DFT results

crystal	system	theory	remark	result
amorphous In-Zn oxide (In:Zn = 2:1)	In atom (bonded to 6 O at 2.13 to 2.38 Å), defect-free, quenched sample 5	LAK on r2SCAN geometries	such values missed their lab check, which had only other elements; a learned potential made the glass	indium-115 quadrupolar coupling C_Q 121 MHz
a-In–Ga–Zn–O with cation ratio In:Ga:Zn = 4:1:1	In atom (bonded to 5 O; to 4 O without the defect; 2.72 Å from the defect) at interstitial H (charge -1; as a hydroxyl; nearest metals In at 2.6 Å, In at 2.7 Å, In at 2.7 Å, In at 2.7 Å and In at 2.7 Å)	HSE06 on r2SCAN geometries	such values missed their lab check, which had only other elements; a learned potential made the glass; the structure isn't a minimum in HSE06; it may ionize in a larger cell; metals trap two of the electrons, and in HSE06 such forms are almost never as stable as charge +1	indium-115 quadrupolar coupling C_Q -252 MHz
a-In–Ga–Zn–O with cation ratio In:Ga:Zn = 3:2:1	In atom (bonded to 6 O; 3.82 Å from the defect) at an O vacancy holding two H (charge 0; as two H on metals; the missing O was bonded to 1 In and 2 Ga; nearest metals Ga at 2.1 Å, In at 2.1 Å, Ga at 2.4 Å, Ga at 3.2 Å and In at 3.7 Å)	HSE06 on r2SCAN geometries	such values missed their lab check, which had only other elements; a learned potential made the glass	indium-115 quadrupolar coupling C_Q -190 MHz
In2O3 in the amorphous state	In atom (bonded to 6 O; 3.70 Å from the defect) at interstitial H (charge +1; as a hydroxyl; nearest metals In at 2.6 Å, In at 2.7 Å, In at 2.7 Å, In at 2.9 Å and In at 2.9 Å)	r²SCAN	such values missed their lab check, which had only other elements; a learned potential made the glass; the sign means little, as η is near 1	indium-115 quadrupolar coupling C_Q 121 MHz; ηQ 0.96
amorphous In-Ga oxide (In:Ga = 3:1)	In atom (bonded to 5 O at 2.06 to 2.16 Å) (the lower in coupling of 2 such), defect-free, quenched sample 7	r2SCAN with semicore states	such values missed their lab check, which had only other elements; a learned potential made the glass	indium-115 quadrupolar coupling C_Q 192 MHz
a-In–Ga–Zn–O with cation ratio In:Ga:Zn = 2:3:1	In atom (bonded to 6 O at 2.10 to 2.47 Å), no defects, quench #3	r2SCAN with semicore states	such values missed their lab check, which had only other elements; a learned potential made the glass; the sign means little, as η is near 1	indium-115 quadrupolar coupling C_Q 314 MHz
amorphous In-Zn-O with In:Zn = 5:1	In atom (bonded to 4 O; to 5 O without the defect; 3.39 Å from the defect) at an O vacancy (charge +2; the missing O was bonded to 2 In and 1 Zn; nearest metals Zn at 2.1 Å, In at 2.5 Å, In at 2.5 Å, Zn at 2.6 Å and In at 3.4 Å)	HSE06 on r2SCAN geometries	such values missed their lab check, which had only other elements; a learned potential made the glass; the sign means little, as η is near 1	indium-115 quadrupolar coupling C_Q 161 MHz
a-In–Ga–Zn–O with cation ratio In:Ga:Zn = 5:1:6	In atom (bonded to 4 O and 1 H; to 5 O without the defect; 2.00 Å from the defect) at an O vacancy holding one H (charge +1; as H on metal; the missing O was bonded to 3 In and 1 Zn; nearest metals Zn at 2.0 Å, In at 2.3 Å, In at 2.4 Å, In at 2.8 Å and In at 2.8 Å)	HSE06 on r2SCAN geometries	such values missed their lab check, which had only other elements; a learned potential made the glass; the sign means little, as η is near 1	indium-115 quadrupolar coupling C_Q 159 MHz
amorphous In-Ga-Zn oxide (In:Ga:Zn = 1:3:6)	In atom (bonded to 5 O at 2.10 to 2.18 Å), defect-free, quenched sample 5	r2SCAN with semicore states	such values missed their lab check, which had only other elements; a learned potential made the glass	indium-115 quadrupolar coupling C_Q 371 MHz
amorphous In-Zn oxide (In:Zn = 1:2)	In atom (bonded to 6 O; 2.87 Å from the defect) at interstitial H (charge +1; as a hydroxyl; nearest metals Zn at 2.3 Å, In at 2.7 Å, Zn at 2.8 Å, In at 2.9 Å and Zn at 3.0 Å)	HSE06 on r2SCAN geometries	such values missed their lab check, which had only other elements; a learned potential made the glass; includes a lasting rearrangement of the glass	indium-115 quadrupolar coupling C_Q 173 MHz
amorphous In-Ga-Zn oxide (In:Ga:Zn = 10:1:1)	In atom (bonded to 6 O at 2.10 to 2.34 Å), defect-free, quenched sample 7	LAK on r2SCAN geometries	such values missed their lab check, which had only other elements; a learned potential made the glass	indium-115 quadrupolar coupling C_Q 126 MHz
a-In–Ga–Zn–O with cation ratio In:Ga:Zn = 1:4:1	In atom (bonded to 6 O; 3.68 Å from the defect) at an O vacancy holding one H (charge +1; as H on metal; the missing O was bonded to 2 Ga and 1 Zn; nearest metals Ga at 1.9 Å, Ga at 1.9 Å, Zn at 2.3 Å, Zn at 3.6 Å and Zn at 3.7 Å)	r²SCAN	such values missed their lab check, which had only other elements; a learned potential made the glass	indium-115 quadrupolar coupling C_Q -94 MHz; ηQ 0.60
amorphous In-Ga oxide (In:Ga = 1:2)	In atom (bonded to 6 O; 3.47 Å from the defect) at an O vacancy holding one H (charge -1; as H on metal; the missing O was bonded to 1 In and 3 Ga; nearest metals Ga at 1.4 Å, Ga at 2.0 Å, Ga at 2.3 Å, In at 3.1 Å and Ga at 3.3 Å)	HSE06 on r2SCAN geometries	such values missed their lab check, which had only other elements; a learned potential made the glass; metals trap two of the electrons, and in HSE06 such forms are almost never as stable as charge +1	indium-115 quadrupolar coupling C_Q -224 MHz
amorphous In-Ga-O with In:Ga = 1:1	In atom (bonded to 5 O; 3.45 Å from the defect) at an O vacancy with one H 2.1 Å away (charge -1; as H on metal; the missing O was bonded to 1 In and 2 Ga; the metals nearest to the vacant site are Ga at 1.4 Å, In at 1.7 Å, Ga at 2.5 Å, Ga at 3.4 Å and Ga at 3.4 Å)	LAK on r2SCAN geometries	such values missed their lab check, which had only other elements; a learned potential made the glass; the structure isn't a minimum in HSE06; metals trap two of the electrons, and in HSE06 such forms are almost never as stable as charge +1	indium-115 quadrupolar coupling C_Q -228 MHz
a-In–Ga–Zn–O with cation ratio In:Ga:Zn = 3:1:1	In atom (bonded to 5 O at 2.04 to 2.20 Å), no defects, quench #6	LAK on r2SCAN geometries	such values missed their lab check, which had only other elements; a learned potential made the glass	indium-115 quadrupolar coupling C_Q 318 MHz
amorphous In-Zn oxide (In:Zn = 1:1)	In atom (bonded to 6 O; 3.80 Å from the defect) at interstitial H (charge -1; as H on metal; nearest metals Zn at 1.6 Å, In at 1.9 Å, Zn at 2.2 Å, In at 3.2 Å and In at 3.2 Å)	LAK on r2SCAN geometries	such values missed their lab check, which had only other elements; a learned potential made the glass; usually not the lowest form at this charge	indium-115 quadrupolar coupling C_Q -71 MHz
amorphous In-Zn-O with In:Zn = 1:3	In atom (bonded to 5 O; 3.41 Å from the defect) at two interstitial H from a split H2 (charge 0; as one H on metal and a hydroxyl; the metals nearest to either H are Zn at 1.6 Å, Zn at 1.7 Å, Zn at 2.5 Å, Zn at 2.5 Å and In at 2.7 Å)	HSE06 on r2SCAN geometries	such values missed their lab check, which had only other elements; a learned potential made the glass; includes a lasting rearrangement of the glass	indium-115 quadrupolar coupling C_Q 239 MHz
amorphous In-Ga oxide (In:Ga = 2:1)	In atom (bonded to 6 O at 2.06 to 2.30 Å) (the lower in coupling of 2 such), defect-free, quenched sample 7	r2SCAN with semicore states	such values missed their lab check, which had only other elements; a learned potential made the glass	indium-115 quadrupolar coupling C_Q -244 MHz
a-In–Ga–Zn–O with cation ratio In:Ga:Zn = 4:2:3	In atom (bonded to 4 O; to 5 O without the defect; 2.52 Å from the defect) at an O vacancy with one H 2.8 Å away (charge -1; as H on metal; the missing O was bonded to 3 In; the metals nearest to the vacant site are In at 1.9 Å, In at 2.0 Å, In at 2.5 Å, In at 3.1 Å and In at 3.2 Å)	r²SCAN	such values missed their lab check, which had only other elements; a learned potential made the glass; metals trap two of the electrons, and in HSE06 such forms are almost never as stable as charge +1	indium-115 quadrupolar coupling C_Q 255 MHz; ηQ 0.43
amorphous In-Ga-Zn oxide (In:Ga:Zn = 2:1:2)	In atom (with a share of the trapped electrons; neighbours O at 2.02, 2.06 and 2.16 Å; nearest metal Zn at 2.70 Å; 1.62 Å from the defect) at an O vacancy (charge 0; the missing O was bonded to 1 In, 1 Ga and 1 Zn; nearest metals Ga at 1.6 Å, In at 1.6 Å, Zn at 2.0 Å, In at 3.3 Å and Zn at 3.4 Å)	LAK on r2SCAN geometries	such values missed their lab check, which had only other elements; a learned potential made the glass; the sign means little, as η is near 1	indium-115 quadrupolar coupling C_Q 265 MHz; ηQ 0.97
a-In–Ga–Zn–O with cation ratio In:Ga:Zn = 1:1:2	In atom (bonded to 5 O; 2.73 Å from the defect) at an O vacancy (charge +2; the missing O was bonded to 1 In and 2 Zn; nearest metals Zn at 2.0 Å, Zn at 2.4 Å, In at 2.7 Å, Ga at 3.1 Å and Ga at 3.5 Å)	HSE06 on r2SCAN geometries	such values missed their lab check, which had only other elements; a learned potential made the glass	indium-115 quadrupolar coupling C_Q -433 MHz